Calculations on monoclinic ordered InP0.75As0.25 (Cm) with r²SCAN yield a minimum distance from In to its nearest neighbors of 2.552 Å and a longest In bond length in the first coordination shell of 2.630 Å.
Calculations on In4Sn (C2/m) with GGA-PBE yield a minimum distance from In to its nearest neighbors of 3.301 Å and a longest In bond length in the first coordination shell of 3.631 Å.
With GGA-PBE, we obtain for monoclinic Al3Ga3In2N8 (Cm) a minimum distance from In to its nearest neighbors of 2.102 Å and a longest In bond length in the first coordination shell of 2.155 Å.
Calculations on monoclinic Ga4In4SSe7 (Pm) with r2SCAN+D3(BJ) yield a minimum distance from In to its nearest neighbors of 2.605 Å and a longest In bond length in the first coordination shell of 2.617 Å.
Calculations on monoclinic ordered InSe0.25S0.75 (Pm) with GGA-PBEsol yield a minimum distance from In to its nearest neighbors of 2.510 Å and a longest In bond length in the first coordination shell of 2.779 Å.
Calculations on Sc4In3YN8 (Pm) with r²SCAN yield a minimum distance from In to its nearest neighbors of 2.276 Å and a longest In bond length in the first coordination shell of 2.372 Å.
With r²SCAN, we obtain for In3GaP4 (Cm) a minimum distance from In to its nearest neighbors of 2.511 Å and a longest In bond length in the first coordination shell of 2.578 Å.
Calculations on monoclinic AsGaInP (Pm) with GGA-PBEsol yield a minimum distance from In to its nearest neighbors of 2.525 Å and a longest In bond length in the first coordination shell of 2.608 Å.